Calculated properties

tetragonal NiFeLi2O4 (space group No. 119), +1.6% (110) biaxial strain, out-of-plane dimension fixed by SevenNet-0 (machine-learned potential) -> strain energy 2.855 meV per atom, average in-plane stress (σ_xx + σ_yy)/2 (tensile > 0) 3.071 GPa
tetragonal ZnCd2S3 (space group No. 119), ε_biax = +1.5% in the (001) plane by DFT (PBE) -> strain energy 1.751 meV per atom, average in-plane stress (σ_xx + σ_yy)/2 (tensile > 0) 0.842 GPa
orthorhombic Al7Co (space group No. 47), ε_biax = +1% in the (001) plane by SevenNet-l3i5 (machine-learned potential) (remark: doubtful: it relaxed to a cell whose proportions differ from the given one's by over 8%) -> strain energy 0.645 meV per atom, average in-plane stress (σ_xx + σ_yy)/2 (tensile > 0) 0.679 GPa
hexagonal Al5Nb (space group No. 182), +1.6% uniaxial deformation along [0001] by DFT (r2SCAN) -> strain energy 2.012 meV per atom, uniaxial normal stress (compression negative) 2.621 GPa
monoclinic ordered CdSe0.375Te0.625 (space group No. 6), -3.6% uniaxial deformation along [010] by DFT-LDA -> strain energy 5.980 meV per atom, uniaxial normal stress (compression negative) -1.630 GPa
tetragonal Sn2PbBaO6 (space group No. 123), -1.6% uniaxial deformation along [110] by DFT (r2SCAN) -> strain energy 2.953 meV per atom, uniaxial normal stress (compression negative) -4.025 GPa
cubic Ni6PtFe (space group No. 225), -1.5% uniaxial deformation along [111] by MACE-MPA-0 (machine-learned potential) -> strain energy 2.784 meV per atom, uniaxial normal stress (compression negative) -5.080 GPa
tetragonal SnZrPb2O6 (space group No. 99), +1% (110) biaxial strain, out-of-plane dimension fixed by PET-MAD-S 1.6 (machine-learned potential) -> strain energy 2.839 meV per atom, average in-plane stress (σ_xx + σ_yy)/2 (tensile > 0) 3.150 GPa
Y2VPO8 (space group I-4m2), -3% biaxial strain in the (001) plane by DFT (PBEsol) -> strain energy 20.00 meV per atom, average in-plane stress (σ_xx + σ_yy)/2 (tensile > 0) -8.688 GPa
CuCl (space group I41/amd), +0.8% uniaxial strain along [100] by DFT (PBEsol) -> strain energy 0.013 meV per atom, uniaxial normal stress (compression negative) 0.136 GPa
wurtzite Si0.5Ge0.5, -2.4% uniaxial deformation along [0001] by GFN1-xTB (tight binding) -> strain energy 5.794 meV per atom, uniaxial normal stress (compression negative) -3.354 GPa
wurtzite aluminium arsenide (space group No. 186), applied [0001]–[11-20] shear of +1.5% by PET-OMat-S (machine-learned potential) -> strain energy 0.566 meV per atom, τ_shear 0.519 GPa
rhombohedral PdCo (space group No. 166), +1% uniaxial deformation along [0001] by PET-OMat-S (machine-learned potential) -> strain energy 1.104 meV per atom, uniaxial normal stress (compression negative) 2.607 GPa
orthorhombic SnAgCa2 (space group No. 38), -1.6% uniaxial deformation along [001] by DFT (PBEsol) (remark: doubtful) -> strain energy 1.579 meV per atom
tetragonal PtSi4 (space group No. 125), -3% uniaxial deformation along [100] by DFT (PBE) -> strain energy 5.426 meV per atom, uniaxial normal stress (compression negative) -3.246 GPa
Sb2Se2Te, sheet, +1.5% biaxial strain in its plane by revPBE+SOC (remark: doubtful: it includes the strain energy of another functional's geometry) -> strain energy -8.091 meV per atom
VNbO4 (space group Cmmm), +1% biaxial strain in the (001) plane by PET-OMat-S (machine-learned potential) -> strain energy 2.070 meV per atom, average in-plane stress (σ_xx + σ_yy)/2 (tensile > 0) 2.799 GPa
orthorhombic ordered PtGe0.5Si0.5 (space group No. 51), +2% (001) biaxial strain, out-of-plane dimension fixed by DFT (r2SCAN) (remark: doubtful) -> strain energy 12.51 meV per atom
trigonal ordered GaTe0.125Se0.875 (space group No. 156), +1.5% [11-20] uniaxial strain, lateral dimensions fixed by PBE+D3(BJ) -> strain energy 1.343 meV per atom, uniaxial normal stress (compression negative) 1.282 GPa
orthorhombic TaCuS3 (space group No. 62), ε_biax = -2% in the (001) plane by SevenNet-0 (machine-learned potential) -> strain energy 3.540 meV per atom, average in-plane stress (σ_xx + σ_yy)/2 (tensile > 0) -1.401 GPa
cubic strontium titanium oxide (space group No. 221), ε_biax = -1.2% in the (110) plane by MACE-MPA-0+D3(BJ) (machine-learned potential) -> strain energy 4.079 meV per atom, average in-plane stress (σ_xx + σ_yy)/2 (tensile > 0) -4.611 GPa
monoclinic InSc4YN6 (space group No. 8), -3% uniaxial deformation along [010] by PET-OMAD-S+D3(BJ) (machine-learned potential) -> strain energy 12.30 meV per atom, uniaxial normal stress (compression negative) -11.80 GPa
VWSe2Te2, isolated sheet, ε = +6% along the shortest lattice translation, zero transverse strain by DFT (PBEsol) (remark: doubtful) -> strain energy 18.28 meV per atom
2H-SnS2 (space group P-3m1), -1.2% biaxial strain in the (0001) plane by PET-OMat-S+D3(BJ) (machine-learned potential) -> strain energy 3.459 meV per atom, average in-plane stress (σ_xx + σ_yy)/2 (tensile > 0) -2.085 GPa
trigonal ordered Sn0.75Si0.25 (space group No. 156), ε_biax = -1% in the (0001) plane by SCAN -> strain energy 2.399 meV per atom, average in-plane stress (σ_xx + σ_yy)/2 (tensile > 0) -1.239 GPa
stannite Cu2HgGeS4 (space group I-42m), +0.75% uniaxial strain along [110] by DFT (r2SCAN) -> strain energy 0.259 meV per atom, uniaxial normal stress (compression negative) 0.658 GPa
BaSr2Ti3O9 (space group P-3m1), +1% biaxial strain in the (0001) plane by MACE-MPA-0 (machine-learned potential) -> strain energy 2.813 meV per atom, average in-plane stress (σ_xx + σ_yy)/2 (tensile > 0) 3.538 GPa
PbFI, isolated sheet, biaxial strain ε_∥ = -0.75% by DFT (PBEsol) -> strain energy 0.921 meV per atom, mean in-plane 2D stress (positive = tensile) -0.458 N/m
monoclinic Al8C3Si3 (space group No. 8), +2% (001) biaxial strain, out-of-plane dimension fixed by DFT (PBE) (remark: doubtful) -> strain energy 8.384 meV per atom
trigonal ordered Mg0.25Cd0.25Zn0.5S (space group No. 156), +2% (0001) biaxial strain, out-of-plane dimension fixed by SevenNet-0 (machine-learned potential) -> strain energy 7.262 meV per atom, average in-plane stress (σ_xx + σ_yy)/2 (tensile > 0) 2.489 GPa
hexagonal-diamond germanium, ε_biax = +1.2% in the (0001) plane by Tersoff (force field) -> strain energy 3.665 meV per atom, average in-plane stress (σ_xx + σ_yy)/2 (tensile > 0) 2.116 GPa
tetragonal Ni2Fe3 (space group No. 123), +1.5% (100) biaxial strain, out-of-plane dimension fixed by EAM (force field) -> strain energy 4.891 meV per atom, average in-plane stress (σ_xx + σ_yy)/2 (tensile > 0) 4.407 GPa